1. amorphous Si2N2O, reaction Si-N + H2O → Si-OH + H-N of one molecule with one Si-N bond, at one 1.75 Å bond picked as typical, with the attacked Si bonded to 4 N, and the leaving N to 3 Si at angles of 90° and 151° to the bond: r2SCAN+rVV10 (remark: not checked against measurements; a learned potential made the glass; other bonds change too) ΔE(free molecule + empty glass → pre-reaction complex) 0.02 eV